formula	space group	method	mean electron effective mass [m_e]
orthorhombic ZnGaAlO<sub>4</sub>	Imma	PBE	0.29